First-principles data

Within WC, magnesium gallium vanadium oxide (Mg2GaVO6) (space group R3, rhombohedral) is found to have an enthalpy of formation of -2.5 eV atom⁻¹.

Within SevenNet-0 (machine-learned potential), NaIF (space group I4/mmm) is found to have an enthalpy of formation of -1.7 eV atom⁻¹.

intermetallic LuFeZn4 (space group F-43m, cubic) was studied in DFT (r2SCAN), where its enthalpy of formation equals -0.1 eV atom⁻¹.

AlB2 (aluminum diboride) (space group P6/mmm, hexagonal) (-1% uniaxial strain along [1-100]) was studied in hybrid DFT (HSE06), where its calculated energy gap equals 0.0 eV.

Within MACE-MPA-0 (machine-learned potential), intermetallic Cu7Sn3 (space group C2/m, monoclinic) is found to have an enthalpy of formation of 0.1 eV atom⁻¹.

Within r2SCAN+rVV10, Zr2TiCo3Cu6 (space group Fmmm) is found to have a mean atomic volume of 13 Å3/atom.

Within optB88-vdW, gold copper lead telluride (Au2CuPbTe4) (space group I-42m, tetragonal) is found to have a DOS within ~0.2 eV of EF of 0.513 states/eV per atom.

Within DFT (r2SCAN), intermetallic Ca6Pt2Au (space group P-31m, trigonal) (on the lattice of Sr6Pt2Au) is found to have a calculated energy gap of 0.0 eV.

TaW3Co8 (space group P-4m2) was studied in DFT-PBEsol, where its lowest zone-center optical phonon frequency (negative if imaginary) equals -66.04 cm^-1.

Within DFT (r2SCAN), MgYRh2Ge2 (space group P-3m1) is found to have a bulk elastic modulus of 116 GPa.

Mg2MnIBr5 (space group Cm, monoclinic) (spins alternating (001) planes) was studied in PBEsol+SOC, where its largest local magnetic moment (spin contribution) equals 4.385 μ_B and its maximum on-site orbital magnetic moment (absolute value) equals 0.016 μ_B.

Within PET-OMat-S (machine-learned potential), intermetallic ScPdSn (space group P-62m, hexagonal) (+1% uniaxial strain along [0001]) is found to have a strain energy of 0.495 meV atom⁻¹ and a σ_uniaxial (tensile > 0) of 0.793 GPa.

Within DFT-PBEsol, intermetallic CaPt2ZnGa (space group P4/nmm, tetragonal) is found to have a mean atomic volume of 18 Å3/atom.

intermetallic Rh2CoPb (space group I4/mmm, tetragonal) was studied in vdW-DF2, where its mean atomic volume equals 17 Å3/atom.

Within MS2, intermetallic Ti2NbAl5 (space group I4/mmm, tetragonal) (remark: doubtful: it includes the strain energy of another functional's geometry) is found to have an enthalpy of formation of -0.4 eV atom⁻¹.

strontium chromium iron oxide (Sr4CrFeO6) (space group C2/m, monoclinic) (+0.8% uniaxial strain along [001]) was studied in MACE-MPA-0 (machine-learned potential), where its strain energy equals 0.186 meV atom⁻¹ and its σ_uniaxial (tensile > 0) equals 0.570 GPa.